{"compound": "the aqueous cleavage of the Si-O bond of Si(NH2)3-OSiH3 (a cluster model of silicon oxynitride) by HF with H3PO4", "system": "3 further explicit waters, etchant at 1 mol/L, its parts already together, associative path", "method": "ωB97M-V/SMD//B3LYP-D4", "remark": "this method missed its lab check; the change with temperature is unreliable; probably overstates the barrier, as another protonated group would leave first; a deeper minimum may come first, from which it would be higher", "overall free-energy barrier ΔG‡ (80 °C, largest climb from the reactants or any earlier minimum) [kJ/mol]": 97.9, "decadic logarithm of the Eyring–Polanyi rate per bond in s⁻¹ at 80 °C with the pre-formed etchant complex at 1 mol dm⁻³": -1.6, "overall free-energy barrier ΔG‡ (160 °C, largest climb from the reactants or any earlier minimum) [kJ/mol]": 98.7, "decadic logarithm of the Eyring–Polanyi rate per bond in s⁻¹ at 160 °C with the pre-formed etchant complex at 1 mol dm⁻³": 1.1}
{"compound": "the aqueous cleavage of the B-O bond of B(OH)2-OSi(OH)3 (a cluster model of borosilicate glass) by HF2⁻", "system": "1 further explicit water, etchant at 1 mol/L, associative path", "method": "ωB97M-V/SMD//B3LYP-D4", "remark": "this method missed its lab check; the change with temperature is unreliable; with so few waters the barrier may be far off", "overall free-energy barrier ΔG‡ (80 °C, largest climb from the reactants or any earlier minimum) [kJ/mol]": 55.3, "common logarithm of the transition-state theory (TST) rate per bond per second in 1 molar etchant at 80 °C": 4.7}
{"compound": "aqueous oxidation of the Si-Ge bond of Si(OH)2-Ge on an edge of a ten-atom cage cut from silicon and capped with H, as on a (100) face, with Si elsewhere (a cluster model of SiGe) by H2O2", "system": "3 additional explicit water molecules, 1 M etchant, stepwise oxidation", "method": "ωB97M-V/SMD//B3LYP-D4", "remark": "this method missed its lab check; the change with temperature is unreliable; ωB97M-V's barriers for Ge and SiGe are far above those from measured etch rates", "overall free-energy barrier ΔG‡ (80 °C, largest climb from the reactants or any earlier minimum) [kJ/mol]": 91.5, "common logarithm of the transition-state theory (TST) rate per bond per second in 1 molar etchant at 80 °C": -0.7}
{"compound": "hydrolysis of SiF3–N(CH3)2 (a cluster mimicking SiCN) at the Si–N bond promoted by H3PO4(aq)", "system": "3 additional explicit H₂O, etchant at 1 mol L⁻¹, associative reaction path", "method": "ωB97M-V/SMD//B3LYP-D4", "remark": "this method missed its lab check; the change with temperature is unreliable; rough, as its top isn't a saddle; ωB97M-V's Si-N barriers are far below those from measured etch rates", "overall free-energy barrier ΔG‡ (80 °C, largest climb from the reactants or any earlier minimum) [kJ/mol]": 60.3, "common logarithm of the transition-state theory (TST) rate per bond per second in 1 molar etchant at 80 °C": 3.9, "overall free-energy barrier ΔG‡ (160 °C, largest climb from the reactants or any earlier minimum) [kJ/mol]": 58.4, "common logarithm of the transition-state theory (TST) rate per bond per second in 1 molar etchant at 160 °C": 5.9}